DFT results

- orthorhombic LaPd2Pt3 (Cmmm): r²SCAN+SOC (remark: doubtful: it includes the strain energy of another functional's geometry) ΔHf -0.70 eV/atom
- tetragonal In2Te5 (I4/m): PBEsol ΔHf -0.20 eV/atom; vs experimental value: In2Te5 (phase not stated): formation enthalpy = -175.3 kJ/mol (298.15 K)
- trigonal ScInAlN3 (P3m1): LDA (remark: doubtful: it includes the strain energy of another functional's geometry) ΔHf -1.20 eV/atom
- monoclinic NbV3Se8 (C2/m): PET-OMat-S (machine-learned potential) ΔHf -0.61 eV/atom